According to non-SCC DFTB (tight binding), stishovite (SiO2) (at 8 GPa) (remark: doubtful: it includes the strain energy of another functional's geometry) has an enthalpy relative to the Ibam phase of -658.0 meV per atom.